Simulation summary

| Compound | Space group | Case | Functional | Remark | Result |
|---|---|---|---|---|---|
| Ca3AlN3 | P21/c | - | r2SCAN | - | Δa/a_0 in percent at a ΔV/V_0 of 1% 0.29; relative change in lattice constant b (%) for a volume expansion of 1% 0.37; percent expansion of the c axis for 1% volume expansion 0.34 |
| AgCuCdSiS4 | I-4 | - | r2SCAN | - | dE_g/dT due to thermal expansion at 300 K -0.09 meV/K; zero-point lattice expansion (ZPLE) contribution to the band gap ZPR -23 meV; lattice-expansion term of the band-gap renormalisation at 300 K -39 meV |
| Ag2BeSiS4 | I-4 | holes | r2SCAN + SOC | - | (S²σ/τ)_max at T = 300 K 25 ×10¹⁰ W/(m K² s); (S²σ/τ)_max at T = 600 K 47 ×10¹⁰ W/(m K² s); (S²σ/τ)_max at T = 900 K 54 ×10¹⁰ W/(m K² s) |
| La3VO6 | Cmc21 | at 600 K | r2SCAN+U | - | a-axis κ_ph within one 100 nm crystallite 1.4 W/mK; lattice thermal conductivity κ_L of an individual 100 nm crystallite along the b axis 1.2 W/mK; intragrain lattice thermal conductivity along c for a grain size of 100 nm 1.7 W/mK |
| CaGe2O5 | Pbam | - | HSE06 | - | clamped-ion dielectric permittivity ε(∞) 3.50; n 1.87; optical birefringence 0.093; below-bandgap Fresnel reflectance 0.092; electronic polarizability 9.41 Å³ per formula unit |
| zinc iodate | P21 | at T = 600 K | r2SCAN | - | κ_lat 1.0 W/mK; isotopically pure lattice thermal conductivity 1.0 W/mK; lattice thermal conductivity including grain-boundary scattering (100 nm grains) 0.98 W/mK; lattice thermal diffusivity 0.41 mm²/s; volumetric heat capacity at constant volume 2.58 MJ/(m³ K); anharmonic phonon line width in % of frequency (heat-capacity-weighted average) 7.4 |
| strontium hexafluorosilicate | R-3m | holes | r2SCAN + SOC | - | S at carrier concentration 1e+18 cm⁻³ and T = 900 K 783 uV/K; S at carrier concentration 1e+19 cm⁻³ and T = 900 K 584 uV/K; S at carrier concentration 1e+20 cm⁻³ and T = 900 K 387 uV/K; S at carrier concentration 1e+21 cm⁻³ and T = 900 K 195 uV/K |
| SrCaGaGeN | P21/m | at 300 K | r2SCAN | - | a-axis κ_ph within one 100 nm crystallite 2.3 W/mK; lattice thermal conductivity κ_L of an individual 100 nm crystallite along the b axis 3.7 W/mK; intragrain lattice thermal conductivity along c for a grain size of 100 nm 1.5 W/mK |
| TlSmS2 | R-3m | - | r2SCAN+rVV10 | without LO-TO splitting | highest Γ-point phonon frequency 268 1/cm |
| Zn3BeSe4 | I-42m | - | r2SCAN | - | root-mean-square displacement of Zn along one axis at 0 K 0.047 Å; root-mean-square displacement of Be along one axis at 0 K 0.070 Å; root-mean-square displacement of Se along one axis at 0 K 0.041 Å |
| tetragonal barium tetrafluorostannate | - | mobile electrons | r2SCAN + SOC | - | (S²σ/τ)_max at T = 300 K 12 ×10¹⁰ W/(m K² s); (S²σ/τ)_max at T = 600 K 23 ×10¹⁰ W/(m K² s); (S²σ/τ)_max at T = 900 K 35 ×10¹⁰ W/(m K² s) |
| Mg3Ta6O11 | P-3m1 | holes | r2SCAN + SOC | The undoped crystal's own electrons and holes change the coefficient by 10 μV/K or more up to 10¹⁹ per cm³ at 600 K and up to 10²⁰ at 900 K, and the second set's often at heavier doping and lower temperature too. Those values, of which some even have their sign reversed, hang on the gap, and on giving electrons and holes the same relaxation time. r2SCAN usually makes a gap too narrow. HSE06 gives these bands a gap of 1.17 eV | S at carrier concentration 1e+18 cm⁻³ and T = 300 K 552 uV/K; S at carrier concentration 1e+19 cm⁻³ and T = 300 K 355 uV/K; S at carrier concentration 1e+20 cm⁻³ and T = 300 K 173 uV/K; S at carrier concentration 1e+21 cm⁻³ and T = 300 K 55 uV/K |
| Ca3GeO4Cl2 | Pnma | - | r2SCAN | - | calcium phonon band centre 200 1/cm; germanium phonon band centre 297 1/cm; oxygen phonon band centre 431 1/cm; chlorine phonon band centre 147 1/cm |
| Ag2IF·H2O | P21 | holes | r2SCAN + SOC | - | S at carrier concentration 1e+18 cm⁻³ and T = 300 K 536 uV/K; S at carrier concentration 1e+19 cm⁻³ and T = 300 K 340 uV/K; S at carrier concentration 1e+20 cm⁻³ and T = 300 K 160 uV/K; S at carrier concentration 1e+21 cm⁻³ and T = 300 K 33 uV/K |
| SrCuAs | P63/mmc | - | r2SCAN | - | strontium phonon band centre 115 1/cm; copper phonon band centre 134 1/cm; arsenic phonon band centre 151 1/cm |
| cubic rubidium hexafluorotitanate | - | holes | r2SCAN + SOC | The holes are so heavy that they may hop rather than move in bands, which the calculation assumes | S at carrier concentration 1e+18 cm⁻³ and T = 300 K 856 uV/K; S at carrier concentration 1e+19 cm⁻³ and T = 300 K 657 uV/K; S at carrier concentration 1e+20 cm⁻³ and T = 300 K 459 uV/K; S at carrier concentration 1e+21 cm⁻³ and T = 300 K 260 uV/K |